Computed values

Q: What does LDA+U give for tetragonal Co4EuP3 (space group #123)?
A: The computed band-gap energy is 0.0 eV.

Q: What does evGW0@PBEsol give for monoclinic B2SbAs (space group #8) (Cm configuration, 44% heteroatomic pairs)?
A: The computed band-gap energy is 1.2 eV.

Q: What does HSE06@PBE give for trigonal CdPbS2 (space group #156) (constrained to the PbCdSe2 lattice) (remark: doubtful: a control may not isolate what it is meant to, or may not be quite as described)?
A: The computed band-gap energy is 2.1 eV.

Q: What does HSE06 hybrid DFT give for Y6Ag4AlGa (space group C2/m) (+0.8% biaxial strain in the (010) plane)?
A: The computed band-gap energy is 0.0 eV.

Q: What does DFT (PBEsol) give for monoclinic SnTa2O6 (space group #15) (under 10 GPa pressure)?
A: The computed band-gap energy is 2.0 eV.

Q: What does DFT-LDA give for monoclinic Sn3ZrTe8 (space group #8)?
A: The computed band-gap energy is 0.0 eV.

Q: What does HSE06 hybrid DFT give for rhombohedral NbLi3SeTe3 (space group #160)?
A: The computed band-gap energy is 2.3 eV.

Task: estimate the HSE03 result for monoclinic SnNi6Sr2 (space group #12) (uniaxial strain ∥ [100]: +1%).
Answer: computed band-gap energy 0.0 eV